Simulation summary

PBEsol predicts that Cr-substituted polar orthorhombic HfO$_{2}$ with Cr on 6.25% of cation sites and 1.56% of the O sites vacant to compensate it (zero external stress, random alloy modelled by one Hf$_{30}$Cr$_{2}$O$_{63}$ SQS) (remark: not checked against measurements) has a lattice parameter a of 5.220 Å, a b-axis lattice constant of 5.009 Å and a unit-cell parameter c of 5.026 Å.

r2SCAN gives Sr-substituted polar orthorhombic Hf$_{0.25}$Zr$_{0.75}$O$_{2}$ with Sr on 3.12% of cation sites and 1.56% of the O sites vacant to compensate it (zero external stress, random alloy modelled by one Zr$_{24}$Hf$_{7}$SrO$_{63}$ SQS) (remark: not checked against measurements) a lattice parameter a of 5.288 Å, a b-axis lattice constant of 5.067 Å and a unit-cell parameter c of 5.112 Å.

r2SCAN+rVV10 gives rutile-structured TiO$_{2}$ with Ti-site Ge substitution (1 in 8 f.u.) ((110) film coherently strained to IrO$_{2}$, space group Cm, axes of the ideal rutile cell with a ≤ b) (remark: not checked against measurements; for one orientation of the dopants) a lattice parameter a of 4.467 Å, a b-axis length of 4.467 Å, a c-axis length of 3.161 Å, a V/Z of 31.53 Å³ and a maximum deviation from 90° of the angles between lattice vectors of 0.2 °.

r2SCAN predicts that Ca-doped polar orthorhombic (Pca2_1) ZrO$_{2}$ with Ca on 3.12% of cation sites, compensating vacancies on 1.56% and uncompensated vacancies on 3.12% of the O sites (zero external stress, random alloy modelled by one Zr$_{31}$CaO$_{61}$ SQS) (remark: not checked against measurements) has a lattice parameter a of 5.286 Å, a b-axis lattice constant of 5.074 Å and a unit-cell parameter c of 5.103 Å.

PBEsol predicts that layered hexagonal GaN alloyed with Lu (4.17% of the cation sublattice), flat layers imposed (zero external stress, random alloy modelled by one Ga$_{46}$Lu$_{2}$N$_{48}$ SQS) (remark: not checked against measurements) has a lattice parameter a of 3.334 Å and a unit-cell parameter c of 4.708 Å.

HSE06 predicts that wurtzite Al0.67Sc0.33N with Zn on 4.17% of the cation sites and Si on 4.17% of the cation sites (stress-free, one quasi-random Al28Sc16Si2Zn2N48 cell) (remark: not checked against measurements) has a lattice parameter a of 3.259 Å and a unit-cell parameter c of 5.015 Å.

RPBE predicts that rhombohedral MgZr$_{2}$ [R$\bar{3}$m] has a hexagonal lattice constant a of 3.262 Å and a hexagonal lattice constant c of 23.538 Å.

PBEsol gives rutile TiO2 with 2 La for Ti and 1 O vacancy in 16 formula units (lowest arrangement found, stress-free, space group P1, the ideal rutile cell's axes a ≤ b) (remark: not checked against measurements; the rutile cell is partly reconstructed; the rutile cell can't hold a distortion that may lower it) a lattice parameter a of 4.669 Å, a b-axis length of 4.728 Å, a c-axis length of 3.097 Å, a V/Z of 34.03 Å³ and a maximum deviation from 90° of the angles between lattice vectors of 5.1 °.